DFT results

Calculations on the transition state of the gas-phase ligand exchange Ti(N(CH3)2)4 + SiH2Cl2 → TiH(N(CH3)2)3 + SiHCl2N(CH3)2 (step 1 of 2 along the singlet reaction coordinate) with ωB97X-D3(BJ) yield a magnitude of the imaginary frequency of 55 cm-1, a Ti-Si distance (additional bond between the two reactants) of 2.90 Å, a Ti-Si Mayer bond order (additional bond between the two reactants) of 0.14 and a total Hirshfeld charge on the first reactant's atoms of 0.27 e.